Calculated properties

ZnNiYSi2 [I-4m2] | DFT-LDA (remark: doubtful: it includes the strain energy of another functional's geometry) | ΔH_f: -0.71 eV/atom
ZrHfS3Se [C2/m], ultrathin sheet, 2 layers thick | r²SCAN+D3(BJ) | ionisation energy: 6.34 eV
Zn3Pt4Pd4 [Cm] | PET-OMAD-S (machine-learned potential) | Hill shear modulus: 52.61 GPa | Hill-averaged Young's modulus: 144.7 GPa | ω_max(Γ) of the simulation cell: 210.8 cm-1 | excess enthalpy over a mechanical mixture of C2/m Pd8Zn3 and C2/m Pt8Zn3: -9.722 meV per atom | ν (Hill average): 0.375 | polycrystalline longitudinal sound velocity: 4.228 km s⁻¹
BiSnCuTe3 [P21/m], (110)-oriented surface, film thickness 7.7 Å | vdW-DF2 | ionisation energy: 4.64 eV
BiSnPd2In [C2/m] | DFT-LDA (remark: doubtful: it includes the strain energy of another functional's geometry) | ΔH_f: -0.36 eV/atom
HgSn3Pb2Te6 [P-1], neutral tin monovacancy (site 1 of 2), supercell of 36 atoms | MS-PBEl | near-Fermi-level density of states (DOS, window half-width ≈ 0.4 eV): 0.353 states/eV per atom
K2SrCr2O8 [R-3m], neutral Sr-on-K antisite, 26-atom cell | DFT (PBEsol) (remark: doubtful: the cell's symmetry or starting geometry may have kept it from a lower structure) | total spin moment per cell: 1 μB | largest atomic spin magnetic moment: 0.342 μB
fcc Cu | r2SCAN meta-GGA | unit cell dimension a: 3.577 Å [observed: a = 3.61 Å (cubic)]
Nb4Ti [C2/m] | N12 | near-Fermi-level density of states (DOS, window half-width ≈ 0.2 eV): 1.548 states/eV per atom
L1₂-ordered AgPt3, (311)-oriented surface, film thickness 7.1 Å | HSEsol | calculated band-gap energy: 0.00 eV
WMoAg4O8 [F-43m] | DFT (PBEsol) | CBM effective mass: 0.65 m₀
Y4HfZrO10 [P-1], N substituting for O (site 4 of 5), 1 in 20 | DFT (PBEsol) | total spin moment per cell: 1 μB | largest atomic spin magnetic moment: 0.657 μB
AgScP2Se6 [P-31c], ultrathin sheet, 2 layers thick | HSE06+D3 | ionisation energy: 6.35 eV
Zn4Se2TeS [Pm] | DFT (PBEsol) | atomic volume: 22.9 Å³/atom
HfTiTe4 [P2/m], Bi substituting for Hf, 1 in 4 | r²SCAN+SOC | near-Fermi-level density of states (DOS, window half-width ≈ 0.4 eV): 0.286 states/eV per atom
CuTiO3 [P-1], neutral Ti vacancy, 30-atom cell, from the pure elements | mBEEF (remark: doubtful: it includes the strain energy of another functional's geometry) | ΔE_f: 12.61 eV
Ni3AgSn2Sb [Cm] | GAM | near-Fermi-level density of states (DOS, window half-width ≈ 0.2 eV): 0.449 states/eV per atom
PdRbCsSe2 [Imm2], (010)-oriented surface, film thickness 15.2 Å | HSE06 hybrid DFT | ionisation energy: 4.47 eV
SnC5Si2 [I-4] | SevenNet-0 (machine-learned potential) | bulk modulus K: 244 GPa
orthorhombic InS, lead substitutional on sulfur, 1 in every 16 substituted | HSE06 hybrid DFT (remark: doubtful) | calculated largest energy gap near the Fermi level: 0.587 eV [observed: undoped InS (β, orthorhombic, Pnnm): band gap 2.07 eV (indirect)]
Al2Ga5InN8 [P-42m], neutral indium self-interstitial, 32-atom cell, μ_i = μ_i(pure element) | MACE-MPA-0 (machine-learned potential) (remark: doubtful) | ΔE_f: 6.91 eV
CoMnO4 [Imma], (110)-oriented surface, film thickness 6.0 Å | r2SCAN meta-GGA | largest atomic spin magnetic moment: 2.624 μB
SnSi5C2Ge4 [P3m1], neutral germanium monovacancy (site 3 of 4), 36-atom cell, μ_i = μ_i(pure element) | r²SCAN+SOC | ΔE_f: 2.37 eV
CuPt2Ti [P4/mmm], (110)-oriented surface, film thickness 6.8 Å | DFT (PBEsol) | E_vac − E_F: 4.94 eV